compound; case; theory; remark; ¹⁷O NMR quadrupolar coupling parameter C_Q [MHz]; quadrupolar asymmetry
amorphous InGaZnO4 of low density (5.24 g/cm³); O atom (bonded to 1 In, 1 Ga and 1 Zn at 1.85 to 2.08 Å), defect-free, quenched sample 6; r²SCAN; "such values missed their lab check; a learned potential made the glass"; 5.05; 0.43